We ran binary-encounter-Bethe (BEB) theory on G0W0 levels//ωB97X-D3(BJ) on gaseous TiCpBr2 (name: dibromo(cyclopentadienyl)titanium) (remark: not checked against measurements) and found that its peak total electron-impact ionization cross section is 23.9 Å² and its electron energy at the peak of the ionization cross section is 68 eV.
We ran rev-vdW-DF2//r2SCAN+rVV10 on the reaction 2 Sb (top layer) → Sb2(g) + a dimer vacancy (desorption of a group V dimer) at the two atoms of one dimer (bare Sb and bare Sb) on clean antimony-terminated silicon (001) surface, 2×1 (in-plane supercell area 2.36 nm²) (remark: not checked against measurements; for the first to leave a perfect terrace) and found that its reaction energy (to the separated products) is 4.28 eV.
We ran r²SCAN on a perfect crystal of bcc W (pulled normal to (112) at 0 K with the lateral lattice held and no shear, in its smallest cell, which allows no slip) (remark: not checked against measurements) and found that its ideal tensile strength (the highest normal stress) is 51.6 GPa.
We ran HSE06 on O vacancy close to the Si(001)/HfSiO₄ interface (7.4 Å into the amorphous HfSiO4 from interface 2, the lower (001) face of Si against HfSiO4, at a site bonded to 1 Hf + 1 Si, Fermi level at the VBM of Si, against O2 molecules) (remark: one site in one model; not checked against measurements) and found that its formation energy (charge +1) is 6.04 eV and its formation energy (charge 0) is 6.08 eV.
We ran r²SCAN on a Ga atom (bonded to 4 O; 3.29 Å from the defect) at an O vacancy with one H 2.2 Å away (charge -1; as H on metal; the missing O was bonded to 1 Ga and 3 Zn; the metals nearest to the vacant site are Ga at 1.5 Å, Zn at 1.7 Å, Zn at 1.8 Å, Zn at 2.0 Å and Ga at 3.3 Å) in a-GaZnO (Ga:Zn = 1:1) (remark: not checked against measurements; a learned potential made the glass; metals trap two of the electrons; without the cell's charged background, about 0.2 eV higher per unit of positive charge; with the core hole its sign may differ) and found that its initial-state Ga 1s binding-energy shift (relative to its element's mean in the defect-free film) is -0.11 eV and its initial-state Ga 1s binding-energy shift (relative to the same atom without the defect) is 0.20 eV.
When the reaction Hf(N(CH3)2)4(NH2)* → Hf(HN(CH3)2)(N(CH3)2)3(NH)* on Hf/N-terminated HfN(100) is calculated with rev-vdW-DF2 (remark: this method puts whole depositions too far uphill), the reaction energy (each species adsorbed separately) is 0.09 eV.
We ran r²SCAN on an O atom (bonded to 2 In and 1 Ga; 2.05 Å from the defect) at interstitial H (charge -1; as a hydroxyl; nearest metals Zn at 2.4 Å, Zn at 2.4 Å, Ga at 2.8 Å, In at 2.9 Å and Ga at 3.0 Å) in amorphous In-Ga-Zn oxide (In:Ga:Zn = 2:1:1) (remark: not checked against measurements; a learned potential made the glass; it may ionize in a larger cell; metals trap two of the electrons, and in HSE06 such forms are almost never as stable as charge +1; without the cell's charged background, about 0.2 eV higher per unit of positive charge; with the core hole its sign may differ) and found that its initial-state O 1s binding-energy shift (relative to its element's mean in the defect-free film) is 0.10 eV and its initial-state O 1s binding-energy shift (relative to the same atom without the defect) is 0.01 eV.
We ran r²SCAN on the Ca–Mg complex (Ca_{Al}–Mg_{Al}) in corundum (alumina) (most stable configuration of each charge state) (remark: not checked against measurements) and found that its relaxation volume (charge -1, Fermi level at the valence band top) is 16.3 Å³ and its relaxation volume (charge -1, Fermi level at the conduction band bottom) is 8.3 Å³.
We ran r2SCAN+rVV10 on a shorted capacitor of tetragonal (P4mm) PbZr0.5Ti0.5O3 (001) between TiN(001) electrodes (16 cation planes thick, ending in (Zr,Ti)O2 below and PbO above, ordered alloy, rock-salt TiN strained to fit the film, abrupt single-domain model, polarized toward the top interface, planes counted from the interface that the polarization points away from) (remark: not checked against measurements; the electrode is strained by up to 5.5%) and found that its out-of-plane polar cation-anion offset in cation plane 1 is 0.40 Å, its out-of-plane polar cation-anion offset in cation plane 2 is 0.47 Å, its out-of-plane polar cation-anion offset in cation plane 3 is 0.37 Å, its out-of-plane polar cation-anion offset in cation plane 4 is 0.49 Å, its out-of-plane polar cation-anion offset in cation plane 5 is 0.36 Å and its out-of-plane polar cation-anion offset in cation plane 6 is 0.49 Å.
When an In atom (bonded to 4 O at 2.00 to 2.15 Å) in a-InZnO (In:Zn = 2:1) (defect-free, melt-quenched sample 7) is calculated with LAK on r2SCAN geometries (remark: such values missed their lab check, which had only other elements; a learned potential made the glass; the sign means little, as η is near 1), the quadrupole coupling C_Q of ¹¹⁵In is -245 MHz.
When the B–H complex (B_{Mg}–Hᵢ) in rock-salt magnesium oxide (charge +1, spin 1/2, about Cs symmetry, nucleus: O with 1 H at 1.15 Å and 5 Mg at 2.12 to 2.14 Å, 2.62 Å from the atom with the most spin) is calculated with PBEsol on HSE06 geometries (remark: this charge is never the stable one), the isotropic ¹⁷O hyperfine coupling a is -130 MHz, the axial ¹⁷O hyperfine coupling b (A∥ = a + 2b) is -23.7 MHz, the quadrupole coupling eQVzz/h of ¹⁷O is -4.54 MHz and the net spin on the atom (in its Voronoi cell) is 0.147 electrons.
When V_{Y}-mediated Ca_{Y} diffusion in C-type yttrium oxide (path: the lowest for long-range travel, charge -4) is calculated with GGA-PBEsol (remark: the pair may not be bound; a rival form or path lies close; not checked against measurements), the migration volume (positive if pressure raises the barrier) is -1.3 Å³, the slope of the migration barrier with tensile biaxial strain in the (001) plane (minimum over orientations) is -48 meV/%, the slope of the migration barrier with tensile biaxial strain in the (001) plane (maximum over orientations) is 103 meV/%, the slope of the migration barrier with tensile strain under uniaxial stress along [110] (minimum over orientations) is -57 meV/% and the slope of the migration barrier with tensile strain under uniaxial stress along [110] (maximum over orientations) is 93 meV/%.